Calculations on Sc on Hf's site next to interstitial Cu in monoclinic HfO2 (P21/c) (net spin 0 μB at charge 0 and 1 μB at charge -1, in a metastable form at charge 0) with HISS (remark: one charge is never the lowest (negative U); this method missed its lab check) yield a (0/-1) charge transition level above the VBM of 5.92 eV and a (0/-1) charge transition level below the CBM of 0.65 eV.